First-principles data

formula & symmetry & system & theory & remark & result \\
\hline
TiB2 & P6/mmm & dissolved In, rich limits set by the pure elements or spontaneous vacancies, ignoring other compounds & RPBE on r2SCAN geometries & not checked against measurements; may not be converged with the cell's size; this route is in doubt & activation energy for interstitial diffusion at equilibrium under Ti-rich conditions, referenced to the most stable site 10.03 eV; activation energy for interstitial diffusion at equilibrium under B-rich conditions, referenced to the most stable site 13.14 eV \\
hexagonal TaN & P-6m2 & Na solute, chemical potentials bounded by the elemental phases or spontaneous vacancy formation, competing compounds not considered & PBEsol on r2SCAN geometries & not checked against measurements; a structure wasn't relaxed in its final electronic state & activation energy for interstitial diffusion at equilibrium under Ta-rich conditions, referenced to the most stable site 10.01 eV; activation energy for interstitial diffusion at equilibrium under N-rich conditions, referenced to the most stable site 12.68 eV \\